First-principles data

formula, space group, system, functional, remark, result
BiCuS2, Pnma, "Pb-for-Bi substitution, at the chemical potential limit most favorable to the defect", r2SCAN+rVV10 with HSE06 band edges, -, formation energy with Fermi level at valence band top (charge 0) 0.90 eV; formation energy with Fermi level at valence band top (charge -1) 0.95 eV
CuLa3Se7Si, P63, "H at an interstitial site, at the chemical potential limit most favorable to the defect", r2SCAN+rVV10 with HSE06 band edges, further charges may be stable, formation energy with Fermi level at valence band top (charge +1) 0.85 eV; formation energy with Fermi level at valence band top (charge -1) 2.88 eV
X1-O5SiY2, -, "Y vacancy, Wyckoff site 4e at 0.03, 0.13, 0.23, growth conditions giving the lowest defect formation energy", r2SCAN with HSE06 band edges, -, formation energy with Fermi level at valence band top (charge +2) 3.34 eV; formation energy with Fermi level at valence band top (charge +1) 4.28 eV; formation energy with Fermi level at valence band top (charge 0) 5.34 eV; formation energy with Fermi level at valence band top (charge -2) 8.31 eV; formation energy with Fermi level at valence band top (charge -3) 10.48 eV
Ca5ZnO6, C2/m, "interstitial H, in the growth that favours it most", r2SCAN with HSE06 band edges, -, formation energy with Fermi level at valence band top (charge +1) -1.76 eV; formation energy with Fermi level at valence band top (charge 0) 2.45 eV; formation energy with Fermi level at valence band top (charge -1) 5.71 eV
S3Sc2, C2/m, "H at an interstitial site, at the chemical potential limit most favorable to the defect", r2SCAN with HSE06 band edges, further charges may be stable, formation energy with Fermi level at valence band top (charge +1) -0.09 eV; formation energy with Fermi level at valence band top (charge -1) 3.64 eV
AgIrO8S2, C2/m, "Ir-on-Ag antisite, at the chemical potential limit most favorable to the defect", r2SCAN with HSE06 band edges, further charges may be stable, formation energy with Fermi level at valence band top (charge +2) 2.28 eV; formation energy with Fermi level at valence band top (charge +1) 2.55 eV; formation energy with Fermi level at valence band top (charge 0) 4.25 eV
AgCd2GaSe4, I-42m, "Li on Cd's site, in the growth that favours it most", r2SCAN+rVV10 with HSE06 band edges, -, formation energy with Fermi level at valence band top (charge +1) 1.57 eV; formation energy with Fermi level at valence band top (charge 0) 0.97 eV; formation energy with Fermi level at valence band top (charge -1) 1.03 eV
Pt2Se3Tl, P-3m1, "Se vacancy, at the chemical potential limit most favorable to the defect", r2SCAN with HSE06 band edges, further charges may be stable, formation energy with Fermi level at valence band top (charge +1) 1.88 eV; formation energy with Fermi level at valence band top (charge 0) 1.74 eV; formation energy with Fermi level at valence band top (charge -1) 2.45 eV
BaMg2P2, P-3m1, "Al-for-Mg substitution, at the chemical potential limit most favorable to the defect", r2SCAN+rVV10 with HSE06 band edges, -, formation energy with Fermi level at valence band top (charge +1) -1.28 eV; formation energy with Fermi level at valence band top (charge 0) 0.48 eV
Ba2O6PtZr, Fm-3m, "Tb-for-Pt substitution, at the chemical potential limit most favorable to the defect", r2SCAN with HSE06 band edges, further charges may be stable, formation energy with Fermi level at valence band top (charge -1) 2.05 eV
Al5As3S3, Pmm2, "Al vacancy, 1a site at x = 0, y = 0, z = 0, growth conditions giving the lowest defect formation energy", r2SCAN with HSE06 band edges, further charges may be stable, formation energy with Fermi level at valence band top (charge +1) 2.34 eV; formation energy with Fermi level at valence band top (charge -2) 4.94 eV; formation energy with Fermi level at valence band top (charge -3) 6.72 eV
DyO2Rb, R-3m, "Pr-for-Dy substitution, at the chemical potential limit most favorable to the defect", r2SCAN with HSE06 band edges, -, formation energy with Fermi level at valence band top (charge 0) 0.12 eV; formation energy with Fermi level at valence band top (charge -1) 5.57 eV
Cu10Te4S13, Cm, "Te vacancy, site 2a at 0.7 0 0.47, in the growth that favours it most", r2SCAN with HSE06 band edges, further charges may be stable, formation energy with Fermi level at valence band top (charge -4) 6.46 eV
HgZn2Te3, Cc, "Te on Hg's site, in the growth that favours it most", r2SCAN+rVV10 with HSE06 band edges, -, formation energy with Fermi level at valence band top (charge +2) 1.31 eV; formation energy with Fermi level at valence band top (charge +1) 1.39 eV; formation energy with Fermi level at valence band top (charge 0) 1.79 eV; formation energy with Fermi level at valence band top (charge -1) 2.88 eV; formation energy with Fermi level at valence band top (charge -2) 4.03 eV
Mo2S3Se, P3m1, "Re-for-Mo substitution, Wyckoff 1b, x = 1/3, y = 2/3, z = 0.49, at the chemical potential limit most favourable to the defect", r2SCAN+rVV10 with HSE06 band edges, further charges may be stable, formation energy with Fermi level at valence band top (charge +1) -0.09 eV; formation energy with Fermi level at valence band top (charge -1) 2.57 eV
AlAs4In3, P-43m, "Mg-for-Al substitution, at the chemical potential limit most favorable to the defect", r2SCAN+rVV10 with HSE06 band edges, -, formation energy with Fermi level at valence band top (charge 0) 0.88 eV; formation energy with Fermi level at valence band top (charge -1) 0.93 eV